Calculated properties

magnesium boron nitride (Mg3BN3) (P6_3/m, no. 176), (0001) facet, t_film = 4.5 Å / HSE / surface energy: 0.71 J/m²